- monoclinic ZrO2 [P21/c], Be on Zr's site, charge -2, C1 symmetry: PBEsol at r2SCAN's lattice interatomic distance d_Be–O from the defect Be, averaged over 3 adjacent O atoms 1.558 Å